First-principles data

Compound  Space group  Method  Calculated electronic band gap [eV]
Cs₂SiBrI₅  #107  B3LYP  1.35